Calculated properties

Q: What does ωB97M-V/SMD//B3LYP-D4 with no outer waters give for aqueous H2SO3 (singlet, protonated at O ×2; ligand, in any protonation state: sulfite)?
A: The intrinsic atomic orbital charge on the most negative donor atom is -0.97 e and the intrinsic atomic orbital charge on the most positive H is 0.414 e.

Q: What does ωB97M-V/SMD//B3LYP-D4 with no outer waters give for aqueous CH3O3S⁻ (singlet; ligand, in any protonation state: methanesulfonate)?
A: The intrinsic atomic orbital charge on the most negative donor atom is -1.08 e.

Q: What does ωB97M-V/SMD//B3LYP-D4 with no outer waters give for HBr in an aqueous medium (singlet)?
A: The intrinsic atomic orbital charge on the most negative donor atom is -0.18 e and the intrinsic atomic orbital charge on the most positive H is 0.179 e.

Task: estimate the ωB97M-V/SMD//B3LYP-D4 with no outer waters result for C5H10NO2S⁻ in water (singlet; ligand, in any protonation state: L-methioninate).
Answer: intrinsic atomic orbital charge on the most negative donor atom -0.79 e and intrinsic atomic orbital charge on the most positive H 0.291 e

Task: estimate the ωB97M-V/SMD//B3LYP-D4 with no outer waters result for aqueous C10H13N2O8³⁻ (singlet, protonated at amine N; ligand, in any protonation state: ethylenediaminetetraacetate).
Answer: intrinsic atomic orbital charge on the most negative donor atom -0.80 e and intrinsic atomic orbital charge on the most positive H 0.342 e

Q: What does ωB97M-V/SMD//B3LYP-D4 with no outer waters give for C6H6NO2⁺ in aqueous solution (singlet, protonated at carboxyl O and ring N; ligand, in any protonation state: picolinate)?
A: The intrinsic atomic orbital charge on the most negative donor atom is -0.56 e and the intrinsic atomic orbital charge on the most positive H is 0.447 e.